At the PET-OMAD-S (machine-learned potential) level, Ag3BiSe4 (I-42m) shows a bulk modulus of 52 GPa. At the DFT (PBEsol) level, Mn3FeRu2Ni3Ga3 (Imm2) shows a bulk modulus of 210 GPa. According to DFT (PBEsol), Ca3Mg2Al (P4/mmm) has a bulk modulus of 30 GPa. At the PET-MAD-S 1.6+D3(BJ) (machine-learned potential) level, WMo2S2Se4 (Cm) shows a bulk modulus of 45 GPa. At the DFT (PBEsol) level, VMnAl (I4mm) shows a bulk modulus of 190 GPa. At the DFT (PBEsol) level, Hf2ZrAgN (P4/mmm) shows a bulk modulus of 168 GPa. At the DFT (r2SCAN) level, In6As2PSb3 (C2/m) shows a bulk modulus of 63 GPa. According to DFT (PBEsol), RbLiMgS2 (I-4m2) has a bulk modulus of 27 GPa.